compound & symmetry & functional & E_form [eV/atom] \\
\hline
LuFe2 & Fd-3m & DFT (PBEsol) & -0.19 \\